Compound  Space group  Case  Functional  Result
Ge3Sn  P3m1  neutral Sn interstitial, 32-atom cell  DFT (PBE)  D(E) averaged from about 0.4 eV below to about 0.4 eV above E_F 0.211 states/eV per atom
ordered Sn0.75Ge0.25Se2  No. 10  2D form, 2-layer stack  revPBE+D3(BJ)  IP 5.7 eV